Computed values

Ca2SnP [Cmcm] / r²SCAN+rVV10 / mean Bader basin volume (Ca) 15.1 Å³ / mean Bader basin volume (Sn) 43.8 Å³ / mean Bader basin volume (P) 38.1 Å³
Ba2Au3In [Fmmm, No. 69] / DFT-r2SCAN / mean Bader basin volume (Ba) 27.6 Å³ / mean Bader basin volume (Au) 31.7 Å³ / mean Bader basin volume (In) 28.6 Å³